In substituting for Hf (In(Hf)) in hafnium oxide (HfO2) [Pca2_1, #29] (charge 0, spin 1/2, about C1 symmetry, nucleus: Hf with 7 O at 2.09 to 2.24 Å, 3.54 Å from the atom with the most spin) was studied in HSE06 hybrid DFT (remark: a lower, rearranged state exists; the electron may be partly the host's own; the isotropic part lacks core polarization), where its ¹⁷⁷Hf HFC principal value Aii (lowest in magnitude) equals -11.4 MHz, its ¹⁷⁷Hf principal hyperfine coupling constant (middle by magnitude) equals -11.8 MHz and its ¹⁷⁷Hf HFC principal value Aii (greatest in magnitude) equals -12.7 MHz.

The reaction N-H* + Nb(OEt)5 → N-Nb(OEt)4* + EtOH (first ligand exchange) on β-Si3N4(0001) with 6.0 NH2 and 6.0 NH per nm² (1.50 nm² cell) was studied in transition-state theory on HSE06-D3(BJ)//r2SCAN+rVV10 with a ωB97M-V cluster correction (remark: r2SCAN+rVV10 missed its lab check on barriers; the products lie above the transition state), where its log10 of the rate constant (s⁻¹) for reaction from the adsorbed state at 100 °C equals 1.5, its log10 of the rate constant (s⁻¹) for reaction from the adsorbed state at 200 °C equals 3.9, its log10 of the rate constant (s⁻¹) for reaction from the adsorbed state at 300 °C equals 5.5 and its log10 of the rate constant (s⁻¹) for reaction from the adsorbed state at 400 °C equals 6.6.

Within GGA-PBEsol, the band of the O-H stretch of OH bonded to Hf and Si (one mode per cell) at the reacting site before the step Hf-O-H* + InMe3 → Hf-O-InMe2* + CH4 (earlier: HfCl4 binds at O-H and loses Cl as HCl, then H2O replaces the grafted group's Cl with OH, releasing HCl (three times)) on hydroxylated α-cristobalite SiO2(101) (single silanols, 4.9 OH/nm²) (simulation cell of 1.6 nm²) (remark: such values missed their lab check in r2SCAN+rVV10) is found to have a harmonic frequency of 3541 cm-1.

Within DD-r2SCAN, the Au–B complex (Au(Si)–B(Si)) in diamond cubic silicon [Fd-3m, #227] (most stable geometry for each charge state) is found to have a relaxation volume of the defect with charge +1, electron chemical potential at the VBM of -14.6 Å3, a relaxation volume in charge state +1 with the Fermi level at the conduction band minimum of -17.3 Å3, a ∂E^f/∂ε_biax, (001) plane, tensile ε > 0, q = +1, EF = VBM of 114 meV/%, a strain sensitivity of the defect formation energy under [110] uniaxial tensile stress, signed minimum over orientations (q = +1, Fermi level at VBM) of 19 meV/% and an upper limit over orientations of the formation energy vs. tensile strain slope, uniaxial stress along [110], charge +1, Fermi energy at the valence band edge of 88 meV/%.